CaSc3O2N2 [Cmmm]; r2SCAN meta-GGA; calculated energy gap 0.0 eV